We ran rev-vdW-DF2 on an ordered monolayer of the aminosilane C12H29NSi (O-H* + R-SiMe2(NMe2) → O-SiMe2R* + HNMe2, R = octyl) on hydroxylated α-Al2O3(1-102) with 4.1 terminal and 4.1 bridging OH per nm² (2.74 molecules per nm², 2 per cell) and found that its no. of gauche bonds in tails is 0 per cell, its mean molecule–substrate bond count is 1 per molecule and its average distance from the adsorbate's Si to the surface O atoms it is bonded to is 1.65 Å.
We ran rev-vdW-DF2 on an ordered monolayer of the thiol C11H22S (R-SH → RS* + ½ H2, R = undec-10-enyl) on clean Ag(111) (5.56 molecules per nm², 2 per cell) (remark: without the metal adatoms that real thiolates bind) and found that its no. of gauche bonds in tails is 0 per cell, its mean molecule–substrate bond count is 2.5 per molecule and its average distance from the adsorbate's S to the surface Ag atoms it is bonded to is 2.62 Å.
We ran rev-vdW-DF2 on an ordered monolayer of the aminosilane C22H49NSi (O-H* + R-SiMe2(NMe2) → O-SiMe2R* + HNMe2, R = octadecyl) on Si(111), with one OH on each top Si atom (2.23 molecules per nm², 2 per cell) and found that its no. of gauche bonds in tails is 0 per cell, its mean molecule–substrate bond count is 1 per molecule and its average distance from the adsorbate's Si to the surface O atoms it is bonded to is 1.67 Å.
We ran rev-vdW-DF2 on an ordered monolayer of the amine C8H19N (R-NH2 → RNH2*, R = octyl) on bare wurtzite ZnO(10-10) (2.98 molecules per nm², 1 per cell) and found that its no. of gauche bonds in tails is 0 per cell, its mean molecule–substrate bond count is 1 per molecule and its N–Zn adsorption bond length (N of the molecule, Zn of the surface) is 2.06 Å.
When an ordered monolayer of the phosphonic acid C10H6F17O3P (R-PO(OH)2 → RPO3H* + ½ H2, R = 1H,1H,2H,2H-perfluorodecyl) on clean Cu(110) (3.19 molecules per nm², 2 per cell) is calculated with rev-vdW-DF2, the no. of gauche bonds in tails is 0 per cell, the mean molecule–substrate bond count is 3 per molecule and the average distance from the adsorbate's O to the surface Cu atoms it is bonded to is 2.09 Å.
We ran rev-vdW-DF2 on an ordered monolayer of the silanetriol C4H12O3Si (O-H* + R-Si(OH)3 → O-Si(OH)2R* + H2O, R = butyl) on hydroxylated rutile SnO2(110), with 4.7 terminal OH and 4.7 bridging OH per nm² (4.66 molecules per nm², 2 per cell) (remark: sensitive to the slab's thickness; the silanes aren't cross-linked; includes a rearrangement of the surface) and found that its no. of gauche bonds in tails is 0 per cell, its mean molecule–substrate bond count is 1 per molecule and its average distance from the adsorbate's Si to the surface O atoms it is bonded to is 1.69 Å.
We ran rev-vdW-DF2 on an ordered monolayer of the carboxylic acid C5H10O2 (R-COOH → RCOO* + ½ H2, R = butyl) on clean Ru(10-10) (3.49 molecules per nm², 2 per cell) and found that its no. of gauche bonds in tails is 0 per cell, its mean molecule–substrate bond count is 2 per molecule and its average distance from the adsorbate's O to the surface Ru atoms it is bonded to is 2.07 Å.
We ran rev-vdW-DF2 on an ordered monolayer of the alcohol C8H18O (R-OH → RO* + H*, R = octyl, H* on a surface anion) on uncovered β-Ga2O3 (010) surface (1.46 molecules per nm², 1 per cell) (remark: includes a rearrangement of the surface) and found that its no. of gauche bonds in tails is 0 per cell, its mean molecule–substrate bond count is 1 per molecule and its O–Ga adsorption bond length (O of the molecule, Ga of the surface) is 1.83 Å.
When an ordered monolayer of the amine C12H27N (R-NH2 → RNH2*, R = dodecyl) on bare hexagonal La2O3(0001) (4.99 molecules per nm², 2 per cell) is calculated with rev-vdW-DF2, the no. of gauche bonds in tails is 0 per cell, the mean molecule–substrate bond count is 1 per molecule and the average distance from the adsorbate's N to the surface La atoms it is bonded to is 2.88 Å.
We ran rev-vdW-DF2 on an ordered monolayer of the aminosilane C22H49NSi (O-H* + R-SiMe2(NMe2) → O-SiMe2R* + HNMe2, R = octadecyl) on hydroxylated monoclinic HfO2(001) at a bridging-OH density of 7.6 nm⁻² (2.53 molecules per nm², 2 per cell) and found that its no. of gauche bonds in tails is 1 per cell, its mean molecule–substrate bond count is 1 per molecule and its average distance from the adsorbate's Si to the surface O atoms it is bonded to is 1.69 Å.
We ran rev-vdW-DF2 on an ordered monolayer of the carboxylic acid C11H5F17O2 (R-COOH → RCOO* + ½ H2, R = 1H,1H,2H,2H-perfluorodecyl) on theta-TaN(0001) terminated by Ta (2.69 molecules per nm², 1 per cell) (remark: a carboxylate has bent over, and binds through its carbon too) and found that its no. of gauche bonds in tails is 0 per cell, its mean molecule–substrate bond count is 9 per molecule, its average distance from the adsorbate's O to the surface Ta atoms it is bonded to is 2.27 Å and its average distance from the adsorbate's C to the surface Ta atoms it is bonded to is 2.46 Å.